Simulation summary

* GaN covered by a-Lu0.6Ta0.4O1.16N0.5: r²SCAN with hybrid band edges (remark: a learned potential made the glass; this method failed a lab check: barrier for electrons) CBO (insulator − the semiconductor) 0.881 eV
* P6/mmm MgB2(10-11) on F-43m ZnTe(110): r²SCAN+rVV10 with HSE06 band edges (remark: this method failed a lab check: a barrier's change between two metals on one substrate) electron Schottky barrier 1.15 eV, hole Schottky barrier 0.89 eV
* amorphous GaLaO3 on GaN: r²SCAN with hybrid band edges (remark: a learned potential made the glass; this method failed a lab check: barrier for electrons) CBO (insulator − the semiconductor) 1.244 eV
* SiTe2(0001) (P-3m1)/AlF3(10-11) (R-3c) interface: r²SCAN+rVV10 with HSE06 band edges (remark: this method failed a lab check: a barrier's change between two metals on one substrate) electron Schottky barrier 1.79 eV, hole Schottky barrier 8.95 eV
* Nb6C5/Si(110) interface: r²SCAN with HSE06 band edges (remark: this method failed its lab check) electron Schottky barrier 0.29 eV, hole Schottky barrier 0.83 eV
* monolayer GaS on a NbC(100) electrode: r²SCAN+rVV10 with HSE06 band edges (remark: this method failed a lab check: a barrier's change between two contacts, against spectra) electron Schottky barrier 0.312 eV, hole Schottky barrier 2.963 eV
* Sr5Si3/Si(001) interface, with interfacial Er: r²SCAN with HSE06 band edges (remark: this method failed its lab check; 4f levels left out) electron Schottky barrier 0.23 eV, hole Schottky barrier 0.89 eV
* VB2 on H-terminated diamond(111): r²SCAN with HSE06 band edges (remark: this method failed its lab check) electron Schottky barrier 4.03 eV, hole Schottky barrier 1.27 eV
* TaN(10-10) (P-62m)/Sc2Si2O7(110) (C2/m) interface: r²SCAN+rVV10 with HSE06 band edges (remark: this method failed a lab check: a barrier's change between two metals on one substrate) electron Schottky barrier 1.58 eV, hole Schottky barrier 4.81 eV
* W(110) (Pm-3n)/AuI(001) (P4_2/ncm) interface: r²SCAN+rVV10 with HSE06 band edges (remark: this method failed a lab check: a barrier's change between two metals on one substrate) electron Schottky barrier 1.99 eV, hole Schottky barrier 0.11 eV
* AuAl2/In2AsP(001) interface: r²SCAN with HSE06 band edges (remark: this method failed a lab check: a barrier's change between two contacts on one III–V crystal; this method failed a lab check: a barrier's change between two nitrides or other such compounds on Si or Ge) electron Schottky barrier -0.33 eV, hole Schottky barrier 1.08 eV
* VGe2/Si(111) interface: r²SCAN with HSE06 band edges electron Schottky barrier 0.50 eV, hole Schottky barrier 0.62 eV